GaInN₂ [P3m1], neutral vacancy on the Ga sublattice, simulation box of 36 atoms
functional: PBEsol+D3
remark: doubtful: the moment doesn't fit the electron count, so bands are partly filled on this k-mesh
net spin magnetic moment per cell: 2.825 μB
largest local magnetic moment (spin contribution): 0.236 μB

Al₃GaIn₂N₆ [P3m1], Si substituting for N (site 6 of 6), 1 in every 18 substituted
functional: PBE
net spin magnetic moment per cell: 1 μB
largest local magnetic moment (spin contribution): 0.220 μB

MgZnO2 [P3m1], Fe substituting for Zn (site 1 of 2), 1 in 8
functional: PBEsol
remark: doubtful: the moment doesn't fit the electron count, so bands are partly filled on this k-mesh
net spin magnetic moment per cell: 4.17 μB
largest local magnetic moment (spin contribution): 3.561 μB

GeBiSb₃Te₇ [P3m1], neutral vacancy on the Sb sublattice (site 2 of 3), simulation box of 36 atoms
functional: vdW-DF-cx
remark: doubtful
net spin magnetic moment per cell: 0.002 μB
largest local magnetic moment (spin contribution): 0.000 μB

CuHFCl [R3m], Pb substituting for Cu, ε_biaxial = -1%, strain plane (0001) in the ordered-cell basis, doping level 1/8
functional: PBE+D3(BJ)
remark: doubtful: the moment doesn't fit the electron count, so bands are partly filled on this k-mesh
net spin magnetic moment per cell: 0.778 μB
largest local magnetic moment (spin contribution): 0.121 μB

ZrHf₂Se₆ [P3̄m1], P substituting for Se (site 2 of 3), with 16.7% phosphorus
functional: PBE
remark: doubtful
net spin magnetic moment per cell: 0.000 μB
largest local magnetic moment (spin contribution): 0.000 μB

Ge₃Si₃N₈ [R3], Bi substituting for Si, 1 in every 6 substituted
functional: PBE
net spin magnetic moment per cell: 0.922 μB
largest local magnetic moment (spin contribution): 0.114 μB

molybdenum trioxide-II [P2₁/m], Ta substituting for Mo, 1 in every 8 substituted
functional: LDA+U
net spin magnetic moment per cell: 1 μB
largest local magnetic moment (spin contribution): 0.552 μB

wurtzite indium nitride, C substituting for N, 1 in every 18 substituted
functional: HSE03
remark: doubtful: the k-mesh, or the interpolation on it, may be too coarse
net spin magnetic moment per cell: 3 μB
largest local magnetic moment (spin contribution): 0.363 μB

Zn₄MnSe₅ [Cm], In substituting for Zn (site 1 of 4), 1 in every 12 substituted
functional: r2SCAN
remark: doubtful: the moment doesn't fit the electron count, so bands are partly filled on this k-mesh
net spin magnetic moment per cell: 14.12 μB
largest local magnetic moment (spin contribution): 4.293 μB

Hg₃Te₂Br₂ [I2₁3], Bi substituting for Te, 1 in every 8 substituted
functional: PBE
remark: doubtful: the moment doesn't fit the electron count, so bands are partly filled on this k-mesh
net spin magnetic moment per cell: 0.741 μB
largest local magnetic moment (spin contribution): 0.104 μB

strontium hydride bromide [P4/nmm], neutral vacancy on the Br sublattice, simulation box of 24 atoms
functional: PBEsol
net spin magnetic moment per cell: 0.999 μB
largest local magnetic moment (spin contribution): 0.028 μB

AlInSc₂O₆ [R3], neutral vacancy on the In sublattice, simulation box of 40 atoms
functional: r2SCAN
net spin magnetic moment per cell: 3 μB
largest local magnetic moment (spin contribution): 0.569 μB

ZrHfSe₄ [P3̄m1], Cl substituting for Se (site 4 of 4), 1 in every 24 substituted
functional: LDA
remark: doubtful
net spin magnetic moment per cell: 0.357 μB
largest local magnetic moment (spin contribution): 0.043 μB

SnZrMg₄Si₂N₈ [P1], neutral vacancy on the N sublattice (site 8 of 8), simulation box of 32 atoms
functional: PBE
remark: doubtful: the moment doesn't fit the electron count, so bands are partly filled on this k-mesh
net spin magnetic moment per cell: 0.558 μB
largest local magnetic moment (spin contribution): 0.046 μB

lithium thiogallate [R3m], Br substituting for S (next to 3 Ga and 1 Li), with 25% bromine
functional: PBE
remark: doubtful: the moment doesn't fit the electron count, so bands are partly filled on this k-mesh
net spin magnetic moment per cell: 0.673 μB
largest local magnetic moment (spin contribution): 0.214 μB

Tl2O, neutral Tl vacancy in a sheet, 36-atom cell
functional: r2SCAN+D3(BJ)-ATM
remark: doubtful
net spin magnetic moment per cell: 0.000 μB
largest local magnetic moment (spin contribution): 0.000 μB

LiBeAs [P4/nmm], neutral H interstitial, 48-atom cell
functional: LDA
remark: doubtful
net spin magnetic moment per cell: 0.367 μB
largest local magnetic moment (spin contribution): 0.042 μB

MoWSe₄ [P6̄m2], Sc substituting for W, 1 in every 4 substituted
functional: PBE
remark: doubtful
net spin magnetic moment per cell: 0.179 μB
largest local magnetic moment (spin contribution): 0.041 μB

NiPtF₄ [Cmmm], Fe substituting for Ni, 1 in every 4 substituted
functional: LDA
remark: doubtful: the moment doesn't fit the electron count, so bands are partly filled on this k-mesh
net spin magnetic moment per cell: 3.149 μB
largest local magnetic moment (spin contribution): 3.675 μB

zinc blende silicon carbide, Bi substituting for Si, 1 in every 27 substituted
functional: PBEsol
remark: doubtful
net spin magnetic moment per cell: 0.001 μB
largest local magnetic moment (spin contribution): 0.000 μB

rubidium hexachloroplumbate [Fm3̄m], Bi substituting for Pb, 1 in every 4 substituted
functional: PBEsol
remark: doubtful: the moment doesn't fit the electron count, so bands are partly filled on this k-mesh
net spin magnetic moment per cell: 0.750 μB
largest local magnetic moment (spin contribution): 0.110 μB

Zn2SnGeN4 [Pc], C substituting for N (site 3 of 4), 12.5% C
functional: r2SCAN
net spin magnetic moment per cell: 1 μB
largest local magnetic moment (spin contribution): 0.191 μB

sodium manganese dioxide [P2/c], neutral O interstitial, simulation box of 32 atoms
functional: vdW-DF2
net spin magnetic moment per cell: 0.000 μB
largest local magnetic moment (spin contribution): 3.421 μB